DFT results

Task: estimate the HSE06+D3(BJ) result for ZrHf₂TeS₄Se in Cm, #8.
Answer: enthalpy of mixing ΔH_mix from the Cm end members Hf₂ZrS₅Se and Hf₂ZrTe₅Se 10.46 meV/atom